According to DD-PBE0 on r²SCAN geometries, interstitial Ni in amorphous Si2N2O (charge state +1, EF at midgap, averaged over the lowest-energy site of each cell) (remark: not checked against measurements; a learned potential made the glass; the guest binds to a flaw of the glass in some cells) has a solution energy (against a free Ni atom) of -2.14 eV.